{"compound": "YMg7", "space_group": "Cmcm", "method": "DFT-r2SCAN", "average volume per atom [Å³/atom]": 24.0}
{"compound": "Sr8Ca7HgO16", "space_group": "Fmmm", "method": "r²SCAN0", "formation energy [eV per atom]": -2.85}
{"compound": "PdAu2O4", "space_group": "Fddd", "method": "HSEsol", "computed minimum direct band gap [eV]": 2.23, "computed E_gap with SO coupling [eV]": 2.18, "volumetric mass density [g/cm3]": 10.19, "signed distance to the hull of all other phases (positive above) [meV per atom]": 136}
{"compound": "MgSi2B12", "space_group": "Pnma", "method": "DFT-r2SCAN", "formation energy [eV per atom]": -0.13}
{"compound": "CrVO3", "space_group": "R-3", "method": "r²SCAN+U", "average volume per atom [Å³/atom]": 9.9}
{"compound": "Ca2PtSi3", "space_group": "Fmmm", "system": "(012) surface", "method": "DFT-r2SCAN", "γ_surf [J/m^2]": 1.06}
{"compound": "NaBaSnTaO6", "space_group": "F-43m", "method": "DFT-HSE06", "computed VBM–CBM gap [eV]": 5.50}
{"compound": "TlTc2O8", "space_group": "P-1", "method": "r²SCAN+rVV10", "average volume per atom [Å³/atom]": 16.3}
{"compound": "LiY7Ni7CrF40", "space_group": "P1", "method": "r²SCAN+U", "formation energy [eV per atom]": -3.38}
{"compound": "BSCl", "space_group": "P321", "system": "(0001) surface", "method": "r²SCAN+rVV10", "γ_surf [J/m^2]": 0.11}
{"compound": "Ca3Sc4O9", "space_group": "R3", "system": "(2-1-19)-oriented surface", "method": "DFT-r2SCAN", "γ_surf [J/m^2]": 1.39}
{"compound": "LiZrTiTaC2S2", "space_group": "R3m", "method": "DFT-PBEsol", "computed VBM–CBM gap [eV]": 0.00}
{"compound": "Ta5W17SiSb", "space_group": "I4mm", "method": "DFT-r2SCAN", "computed VBM–CBM gap [eV]": 0.00}
{"compound": "LiTiSiO4", "space_group": "P4_122", "system": "(0 0 1)-oriented surface", "method": "DFT-r2SCAN", "γ_surf [J/m^2]": 1.33}
{"compound": "L12 Cu3Ag", "space_group": "Pm-3m", "method": "DFT-r2SCAN", "formation energy [eV per atom]": 0.10}
{"compound": "TiTaIr2", "space_group": "P4/mmm", "method": "DFT-r2SCAN", "volumetric mass density [g/cm3]": 16.51, "signed distance to the hull of all other phases (positive above) [meV per atom]": 60, "cohesion energy [eV per atom]": 7.48, "N(EF) [per eV per atom]": 0.75}